Calculated properties

| Formula | Symmetry | Case | Theory | Result |
|---|---|---|---|---|
| BaScCu8 | R3m, rhombohedral | (0001) facet | r2SCAN | E_surf 0.7 J/m² |
| Th3WN6 | R-3m | - | HSE06 | calculated bandgap 0.0 eV |
| Ca2RuPd | Fm-3m, cubic | - | r²SCAN+rVV10 | formation energy 0.0 eV/atom |
| Hg3Te2 | P-3m1, trigonal | - | r2SCAN | formation energy 0.0 eV/atom |